Crystal	Case	Functional	Remark	Transition-state energy referenced to the reactants at infinite separation [eV]	Transition-state destabilization by the inhibitor (positive if raised), inhibited minus uninhibited surface at their respective best sites [eV]
OH-terminated amorphous HfO2 (6.7 OH nm⁻²)	reaction Hf(NO3)4 → Hf(NO3)3* + NO3* at a full inhibitor layer of aniline (bound by aniline + OH* → C6H6N* + H2O; 4.2 per nm²), 1.19 nm² cell	HSE06-D3(BJ)//r2SCAN+rVV10	not checked against measurements; a higher saddle may lie on the way; from a constrained structure, not a true saddle; one patch of a glass that a learned potential made	2.53	4.81